Calculated properties

V2Mo3 [Fmmm, #69] | r²SCAN | ρ_calc 8.880 g/cm³ | mean NN distance 2.660 Å | mean nearest-neighbour (NN) distance of molybdenum for a coordination number of 8 2.667 Å
GaAs, (110) in-plane biaxial strain of +2% | r²SCAN | ρ_calc 5.121 g/cm³ | mean NN distance 2.467 Å | shortest Ga–X distance (X in the first shell) 2.467 Å | maximum first-shell Ga–neighbour separation r_max 2.492 Å | εzz (z normal to the (110) plane) -0.927 %; vs measured: unstrained GaAs (F-43m): density = 5.3169 g/cm³ (single crystal, 298 K)
AlInGa2N3As [Cm, #8] | HSE06 | ρ_calc 5.733 g/cm³ | mean NN distance 2.017 Å | a 6.961 Å | b lattice parameter 6.980 Å | c lattice constant 5.789 Å | angle between the a and c axes of the conventional cell 124.9 deg
Ni2AgGa [I4/mmm, #139] | r²SCAN | ρ_calc 9.554 g/cm³ | mean NN distance 2.575 Å | a 3.911 Å | c lattice constant 6.705 Å | average distance from the Ni site to its 12 nearest neighbors 2.639 Å
MgYCu2Ga2 [P-3m1, #164] | r²SCAN | ρ_calc 6.056 g/cm³ | mean NN distance 2.602 Å | a 4.213 Å | c lattice constant 6.775 Å | average distance from the Cu site to its 7 nearest neighbors 2.636 Å
ZnSe [Fm-3m] | GGA-PBEsol | ρ_calc 6.568 g/cm³ | mean NN distance 2.633 Å | a 5.265 Å | minimum nearest-neighbour distance for Zn 2.633 Å; vs measured: ZnSe (sphalerite, F-43m): density = 5.264 g/cm³
Nb4Rh4SbAs3 [P-43m] | r²SCAN | ρ_calc 8.607 g/cm³ | mean NN distance 2.569 Å | a 6.018 Å | average distance from the As site to its 4 nearest neighbors 2.570 Å
Cs2NaTaTe2Se2 [C2, #5] | r²SCAN | ρ_calc 4.636 g/cm³ | mean NN distance 2.839 Å | a 11.46 Å | b lattice parameter 9.198 Å | c lattice constant 7.681 Å | angle between the a and c axes of the conventional cell 128.7 deg
PtAuAl4 [P4/mmm, #123] | r²SCAN | ρ_calc 7.829 g/cm³ | mean NN distance 2.557 Å | mean nearest-neighbour (NN) distance of gold for a coordination number of 8 2.624 Å | mean nearest-neighbour (NN) distance of platinum for a coordination number of 8 2.543 Å
LiAlC2O6 [R-3, #148] | r²SCAN | ρ_calc 2.965 g/cm³ | mean NN distance 1.437 Å | a 4.527 Å | c lattice constant 14.57 Å | average distance from the Li site to its 6 nearest neighbors 2.174 Å
Sr2Au2GeSi [P4mm, #99] | r²SCAN | ρ_calc 7.521 g/cm³ | mean NN distance 2.836 Å | a 4.558 Å | c lattice constant 7.120 Å | average distance from the Au site to its 4 nearest neighbors 2.677 Å
MgCdO2 [I-42d, #122] | r²SCAN | ρ_calc 5.061 g/cm³ | mean NN distance 2.028 Å | a 4.856 Å | c lattice constant 9.389 Å | average distance from the O site to its 4 nearest neighbors 2.086 Å
Hg2SeTe [R3m, #160] | r²SCAN+rVV10 | ρ_calc 9.729 g/cm³ | mean NN distance 2.927 Å | a 4.100 Å | c lattice constant 21.38 Å | average distance from the Hg site to its 3 nearest neighbors 2.926 Å
Ag2Hg2P2Se5S3 [P1, #1] | r²SCAN | ρ_calc 5.699 g/cm³ | mean NN distance 2.272 Å | a 6.494 Å | b lattice parameter 6.681 Å | c lattice constant 7.857 Å | average distance between each S atom and its closest neighbour 2.055 Å
CsBa2F5 [I4/mmm, #139] | r²SCAN | ρ_calc 4.730 g/cm³ | mean NN distance 2.605 Å | a 4.994 Å | c lattice constant 14.15 Å | average distance from the Ba site to its 5 nearest neighbors 2.519 Å
K2Li4BiSb [Pmm2, #25] | HSE06 | ρ_calc 3.205 g/cm³ | mean NN distance 2.976 Å | a 4.803 Å | b lattice parameter 7.137 Å | c lattice constant 6.600 Å | average distance from the Bi site to its 6 nearest neighbors 2.849 Å
SiF4 [I-43m], at 2 GPa | r²SCAN+D3(BJ) | ρ_calc 2.631 g/cm³ | mean NN distance 1.559 Å | shortest Si–X distance (X in the first shell) 1.559 Å | maximum first-shell Si–neighbour separation r_max 1.559 Å; vs measured: SiF4 (cubic, I-43m) at ambient pressure: density = 2.12 g/cm³
Cd2ZnSeS2 [Cmc21, #36] | HSE06 | ρ_calc 4.873 g/cm³ | mean NN distance 2.437 Å | a 12.28 Å | b lattice parameter 7.147 Å | c lattice constant 6.729 Å | mean nearest-neighbour (NN) distance of sulfur for a coordination number of 4 2.501 Å
PbBr2 [P42/mnm] | HSE06 | ρ_calc 5.221 g/cm³ | mean NN distance 3.043 Å | a 7.126 Å | c lattice constant 4.597 Å | average distance from the Pb site to its 6 nearest neighbors 3.044 Å; vs measured: PbBr2 (orthorhombic, Pnma): density = 6.69 g/cm³ (298 K)
AgNO3 [R-3c, #167] | HSE06 | ρ_calc 4.072 g/cm³ | mean NN distance 1.502 Å | a 5.225 Å | c lattice constant 17.58 Å | mean nearest-neighbour (NN) distance of silver for a coordination number of 6 2.505 Å; vs measured: a = 5.168, c = 16.903 Å (calcite type, 423 K); AgNO3 (orthorhombic, Pbca): density = 4.35 g/cm³
Si6SnC2Ge3 [Fmm2, #42] | r²SCAN | ρ_calc 3.931 g/cm³ | mean NN distance 2.076 Å | a 9.133 Å | b lattice parameter 11.16 Å | c lattice constant 8.769 Å | mean nearest-neighbour (NN) distance of carbon for a coordination number of 4 1.977 Å
HgZn3SeTeS2 [Pmm2, #25] | HSE06 | ρ_calc 5.734 g/cm³ | mean NN distance 2.449 Å | a 4.067 Å | b lattice parameter 8.257 Å | c lattice constant 5.756 Å | mean nearest-neighbour (NN) distance of tellurium for a coordination number of 4 2.700 Å
Mg4PtAu3Sb4 [P-43m, #215] | r²SCAN | ρ_calc 8.608 g/cm³ | mean NN distance 2.746 Å | a 6.418 Å | mean nearest-neighbour (NN) distance of platinum for a coordination number of 8 2.730 Å | mean nearest-neighbour (NN) distance of gold for a coordination number of 8 2.795 Å
Mg2NCl [P63/mmc, #194] | r²SCAN | ρ_calc 2.936 g/cm³ | mean NN distance 2.291 Å | a 3.288 Å | c lattice constant 11.85 Å | average distance from the Mg site to its 3 nearest neighbors 2.144 Å